DFT results

TiCu2Al (space group P63/mmc), (10-10) surface, 10.6 Å film
functional: DFT-r2SCAN
density of states within about 0.2 eV of the Fermi level: 0.535 states/eV per atom